{"compound": "PdCu3Ag5", "space_group": "Imm2", "method": "MACE-MPA-0 (machine-learned potential)", "K_0 [GPa]": 103}
{"compound": "CoPt2Cu", "space_group": "P4/mmm", "method": "EAM (force field)", "K_0 [GPa]": 214}